{"formula": "WP2", "sg": "Cmc21", "case": "Bi substituting for W, 1 in 12", "xc": "GGA-PBEsol", "density of states within about 0.4 eV of the Fermi level [states/eV per atom]": 0.246}
{"formula": "rhombohedral InGaZnO4", "sg": "R3m, No. 160", "case": "Zn_i[0] center, 28-atom cell, from the pure elements", "xc": "MACE-MPA-0+D3(BJ) (machine-learned potential)", "formation energy [eV]": 3.1}
{"formula": "cubic Hf3N4", "sg": "I-43d", "case": "Ti substituting for Hf, 1 in 12", "xc": "r2SCAN meta-GGA", "remark": "doubtful", "substitution energy [eV]": 0.9}
{"formula": "rhombohedral FrRuF6", "sg": "R-3m, No. 166", "xc": "GGA-PBEsol", "volume [Å³ per atom]": 19}
{"formula": "Ag2B2S3Se", "sg": "C2", "case": "As substituting for S (site 2 of 2), 1 in 12", "xc": "MACE-MPA-0+D3(BJ) (machine-learned potential)", "substitution energy [eV]": 1.5}
{"formula": "hexagonal NbWCo6", "sg": "P-6m2, No. 187", "case": "Vac_Co[0] center (site 2 of 2), 24-atom cell", "xc": "GGA-PBEsol", "remark": "doubtful", "net spin moment of the cell [μB]": 0.950}
{"formula": "tetragonal W2B", "sg": "I4/mcm, No. 140", "case": "O_B center, 25% O", "xc": "BEEF-vdW", "density of states within about 0.4 eV of the Fermi level [states/eV per atom]": 0.519}
{"formula": "monoclinic RaAs3", "sg": "C2/m, No. 12", "xc": "MS0", "density of states within about 0.4 eV of the Fermi level [states/eV per atom]": 0.074}